First-principles data

r2SCAN gives O as a dilute alloying solute in Ti3ZnN2 (space group P63/mmc) a heat of solution of O on N's site of -4.56 eV, a heat of solution of O on N's site at saturation of 0.53 eV and a change of volume by one atom of O on N's site of -0.9 Å³. r2SCAN predicts that olivine-type ScLiSiO4 has a formation energy of -3.23 eV per atom. r2SCAN predicts that Pd3Te (space group I-4) has a density of 10.66 g/cm³, an energy above competing phases of 35 meV/atom, a cohesive energy of 3.88 eV/atom and a states at Fermi level of 0.35 per eV per atom. r²SCAN with independent particles and HSE06's gap, where absorption reaches 1 per μm predicts that PbCa3Se4 (space group Pmmm) (gap: HSE06, wavelength: 589, thickness: 500) (remark: by direct transitions alone, 0.14 eV above the indirect gap) has a photon energy at which absorption reaches 1 per μm of 2.58 eV. the study of adsorption in HSE06+D4 (starting from r²SCAN's structures) predicts that the (10-2) surface of La2FeO5 (space group P21/c) has an adsorption energy of OH by HSE06+D4 of 1.60 eV. r2SCAN predicts that ZrScSb (space group I4/mmm) has a density of 6.19 g/cm³, an energy above competing phases of 7 meV/atom, a cohesive energy of 4.91 eV/atom and a states at Fermi level of 1.08 per eV per atom. r2SCAN gives the (10-10) Sc4SiN3 surface (space group P63/mmc) (remark: on (10−10), with the saddle 0.01 eV below the gas) a barrier to splitting gaseous H2 in r2SCAN of 0 eV. r2SCAN predicts that ordered Mg1.5Zn0.5Au (space group P-3m1) has a formation energy of -0.46 eV per atom. r²SCAN+U gives Ni3P2O8 (space group Cmce) (remark: the magnetic order is undecided) a net magnetic moment of 0.15 μB per atom. r2SCAN predicts that Ti3ZrN (space group Pm-3m) has an elongation of the equilibrium shape of 1, a flatness of the equilibrium shape of 1, a share of the equilibrium shape on its main form of face of 59 %, a mean surface energy of the equilibrium shape of 1.803 J/m², a formation energy of a 5 nm particle of -0.525 eV per atom and a sphericity of the equilibrium shape of 0.92. r2SCAN gives the (10-10) Zr3O surface (space group R32) a work function of 3.10 eV. r2SCAN gives sulfur in an interstitial position in Zr3MgO (space group Cmcm) (remark: with one O atom pushed out of its site) a volume that one added S atom takes up of 14.9 Å³. r2SCAN gives the (010) Ta15Zn8CuN32 surface (space group C2) a surface energy of 1.24 J/m². r2SCAN gives Ni2Ti6N (space group C2/m) a computed band gap of 0.00 eV. r2SCAN predicts that the (2-1-11) Ti6O2N surface (space group P-31m) has a work function of 3.71 eV. r²SCAN+rVV10 predicts that ordered CdGeSb0.5P1.5 (space group C2) has a bulk modulus of 68 GPa. r2SCAN predicts that ordered Sn0.5Ge0.5O2 (space group Cmmm) has a formation energy of -1.79 eV per atom. an optimally tuned hybrid (PBE-based) predicts that chalcopyrite AlCuTe2 has a tuned share of exact exchange at short range of 25.9 % and a spread of the Wannier function that it's tuned on of 5.15 Å². r²SCAN+rVV10 gives In2YBa (space group P4/mmm) a density of 6.03 g/cm³, an energy above competing phases of 23 meV/atom, a cohesive energy of 3.56 eV/atom and a states at Fermi level of 0.61 per eV per atom. r2SCAN gives Ni12SiAs3 (space group P4/mmm) a bulk modulus of 208 GPa. the study of a defect (r²SCAN+rVV10, against HSE06's band edges) predicts that interstitial Mg in Cu2ZnGeTe3S (space group Cm) has a defect's formation energy in mid-gap, under the growth that favours it of 2.30 eV and an interstitial's formation energy in mid-gap, from its element of -0.08 eV. r²SCAN+rVV10 predicts that Sr2BaO3 (space group P-3m1) has a bulk modulus of 90 GPa. r2SCAN predicts that Ca3Pd4Si4 (space group Immm) has a formation energy of -0.81 eV per atom. HSE06 gives tetragonal Pb3O4 a computed band gap of 2.10 eV. In the lab, Pb3O4 (P42/mbc) shows a band gap of 2.25 eV (red lead).